the gas-phase conversion of WOCl4 to WO(OOH)Cl3 via protonolysis by H2O2 with release of HCl was studied in PBE0-D3(BJ)//ωB97X-D3(BJ) (remark: the same calculation in ωB97M-V missed its lab check on activation energies), where its activation enthalpy at 298 K (from separated reactants, singlet path) equals 15.5 kJ/mol.

the gas-phase reaction SiCl(CH3)3 → Si(CH2)(CH3)2 + HCl was studied in r2SCAN+rVV10//PBE0-D3(BJ) (remark: the same calculation in ωB97M-V missed its lab check on main-group barriers; the saddle lies below the separated products), where its activation enthalpy at 298 K (one step) equals 292.9 kJ/mol.

the gas-phase reaction GeMe4 + NH3 → GeMe3(NH2) + CH4 was studied in ωB97M(2)//PBE0-D3(BJ) (remark: not checked against measurements; the barrier from the reactants' complex may be much higher), where its activation enthalpy at 298 K (one step, from separated reactants) equals 234.6 kJ/mol.

the gas-phase reaction Ag(OtBu) → Ag(OH) + Me2C=CH2 was studied in r2SCAN-D4//ωB97M-V (remark: not checked against measurements; the program warned about an electronic state), where its activation enthalpy at 298 K (one step) equals 183.5 kJ/mol.

the gas-phase reaction Al(vinyl)3 → AlH(vinyl)2 + C2H2 was studied in ωB97M(2)//PBE0-D3(BJ) (remark: not checked against measurements), where its activation enthalpy at 298 K (one step) equals 201.7 kJ/mol.

the gas-phase protolysis SiCl4 + HCOOH → SiCl3OCHO + HCl was studied in CCSD(T)//ωB97X-D3(BJ) (remark: the same calculation in ωB97M-V missed its lab check on activation energies), where its activation enthalpy at 298 K (from separated reactants, singlet path) equals 83.0 kJ/mol.

the gas-phase reaction Hf(N(CH3)2)4 + cyclo[CH2SiH2CH2SiH2] → Hf(CH2SiH2CH2SiH2N(CH3)2)(N(CH3)2)3 (second reactant: a molecular model of a carbosilane ring of two Si; surface modeled: a low-k organosilicate) was studied in r2SCAN-D4//ωB97X-D3(BJ) (remark: not checked against measurements; another of the model's groups binds in the highest saddle, which may lie too low), where its activation enthalpy at 298 K (from separated reactants, singlet path) equals 28.5 kJ/mol.

the gas-phase reaction Ir(dmap)3 + H2O → Ir(OH)(dmap)2 + Hdmap (dmap: 1-dimethylamino-2-propoxo) was studied in r2SCAN-D4//PBE0-D3(BJ) (remark: not checked against measurements; the saddle lies below the separated products; the barrier from the reactants' complex may be much higher), where its activation enthalpy at 298 K (one step, from separated reactants) equals -4.0 kJ/mol.

Within r2SCAN-D4//ωB97X-D3(BJ), the gas-phase reaction MoO2Br2 + Si(OOH)(OSiH3)3 → MoO(OOSi(OSiH3)3)(OH)Br2 (second reactant: a molecular model of a hydroperoxide; surface modeled: silica) (remark: not checked against measurements; another of the model's groups binds in the highest saddle, which may lie too low) is found to have an activation enthalpy at 298 K (from separated reactants, singlet path) of 36.6 kJ/mol.

Within CCSD(T)//PBE0-D3(BJ), the gas-phase reaction AsH2(vinyl) → AsH + C2H4 (remark: not checked against measurements; the products need a change of spin) is found to have an activation enthalpy at 298 K (one step) of 168.2 kJ/mol.

Within ωB97M-V//ωB97X-D3(BJ), the gas-phase reaction WF6 + Si(OH)2(OSiH3)2 → W(OSi(OH)(OSiH3)2)F5 + HF (second reactant: a molecular model of a geminal silanol; surface modeled: silica) (remark: not checked against measurements) is found to have an activation enthalpy at 298 K (from separated reactants, singlet path) of 51.8 kJ/mol.

the gas-phase reaction Ru(acac)3 → Ru(acac)2(CH3) + CH3C(O)CHCO (acac: acetylacetonate) was studied in RPBE//ωB97M-V (remark: the same calculation in ωB97M-V missed its lab check on main-group barriers; a bond opens before this saddle, over an unknown barrier), where its activation enthalpy at 298 K (one step) equals 207.9 kJ/mol.

the gas-phase reaction Ir(MeCp)(chd) + H2 → IrH(chd) + MeCpH (chd: 1,3-cyclohexadiene) was studied in r2SCAN-D4//PBE0-D3(BJ) (remark: not checked against measurements; the saddle lies below the separated products; oxidative addition wasn't searched), where its activation enthalpy at 298 K (one step, from separated reactants) equals 132.3 kJ/mol.

Within r2SCAN-D4//PBE0-D3(BJ), the gas-phase reaction Sn(NEt2)4 + H2O → Sn(NEt2)3(OH) + HNEt2 (remark: not checked against measurements; the barrier from the reactants' complex may be much higher) is found to have an activation enthalpy at 298 K (one step, from separated reactants) of -13.2 kJ/mol.

the abstraction In(CH3)3(g) + CH3(g) → In(CH2)(CH3)2(g) + CH4(g) was studied in PBE0-D3(BJ)//ωB97X-D3(BJ) (remark: the same calculation in ωB97M-V missed its lab check on activation energies), where its activation enthalpy at 298 K (from separated reactants, doublet path) equals 34.6 kJ/mol.

the gas-phase reaction TaF5 + H2S → TaF4(SH) + HF was studied in r2SCAN-D4//PBE0-D3(BJ) (remark: not checked against measurements; the saddle lies below the separated products; the barrier from the reactants' complex may be much higher), where its activation enthalpy at 298 K (one step, from separated reactants) equals 24.5 kJ/mol.